DFT results

## MgHg2S3 (No. 9)
PET-OMat-S (machine-learned potential) results
average volume per atom: 25.6 A^3/atom

## Ti4CoNiAl5 (No. 6), (010) biaxial strain, ε = -1%
EAM (force field) results
remark: doubtful: it relaxed to a cell whose proportions differ from the given one's by over 8%
elastic strain energy: 1.260 meV/atom
mean biaxial stress (tension positive): -1.224 GPa